DFT results

* KYIn2Cl6 [R3, No. 146], R3 chemical order, 100% hetero-pairs: WC theoretical E_g 3.75 eV
* Ti2ZnBr4 [C2/m, No. 12], using the Ti2HgBr4 cell parameters: DFT-HSE06 theoretical E_g 0.57 eV
* xenon [Im-3m, No. 229], under an applied pressure of 1 GPa: HSE06+D3 theoretical E_g 7.44 eV [lab value: Xe (solid, Fm-3m) at ambient pressure: band gap = 9.33 eV]
* Cr4SnS8 [F-43m, No. 216], tetrahedral spin order: DFT-PBEsol (remark: doubtful: the gap is so narrow that the bands may be crossed or inverted) theoretical E_g 0.08 eV
* Hf2TiSe3Te3 [P3m1, No. 156]: HSE12s theoretical E_g 0.00 eV
* TiMnPtTl [F-43m, No. 216]: TASK (remark: doubtful) theoretical E_g 0.00 eV
* calcium hydride fluoride [Pmmn, No. 59]: B1WC theoretical E_g 3.69 eV
* Ta6SiC2 [P-6, No. 174]: DFT-HSE06 theoretical E_g 0.00 eV
* TiW2AlC2 [P63/mmc, No. 194], +3% isotropic strain within the (0001) plane: DFT-HSE06 theoretical E_g 0.00 eV
* Zr2GeC MAX phase, +0.75% isotropic strain within the (0001) plane: mTASK theoretical E_g 0.00 eV
* InGa6As7 [R3m]: TM theoretical E_g 0.35 eV
* B4P3As [I-42m, No. 121], ε_[001] = -2%, uniaxial: DFT (LDA) theoretical E_g 0.90 eV
* RuIn2 [P4/mmm, No. 123]: DFT-HSE06 theoretical E_g 0.00 eV
* BaCaRuAlO6 [F-43m, No. 216]: r²SCAN+SOC (remark: not the ground state) theoretical E_g 0.51 eV
* MgBeSi2As4 [I-4, No. 82], under biaxial strain of -3% in the (001) plane, other dimensions fixed: MN15 theoretical E_g 2.93 eV
* Sr6SbP5 [P31m, No. 157]: DFT-HSE06 theoretical E_g 0.98 eV
* SrVO3 [P21/m, No. 11]: DFT-r2SCAN theoretical E_g 0.64 eV
* InAl3As2P2 [P3m1, No. 156], ε_[11-20] = -1.5%, uniaxial: DD-PBE0 theoretical E_g 1.99 eV
* Sn2PtS3Se3 [P3m1, No. 156], -1.6% isotropic strain within the (0001) plane: HSE06+D3 theoretical E_g 1.14 eV
* Fe6Co [R-3m, No. 166], under an applied pressure of 3 GPa: PBEsol+DMFT theoretical E_g 0.00 eV
* Sc5Ag4Zn [P4/mmm, No. 123], ε_[110] = -3%, uniaxial: DFT-HSE06 theoretical E_g 0.00 eV
* Ba2In7Sn [P-4m2, No. 115], ε_[110] = -1.5%, uniaxial: BLYP theoretical E_g 0.00 eV
* Sn5Se7 [P-3m1], on the lattice of Sn5Te7: rev-vdW-DF2 theoretical E_g 0.00 eV
* Cd3Be2SSe4 [R3m, No. 160]: TASK theoretical E_g 2.32 eV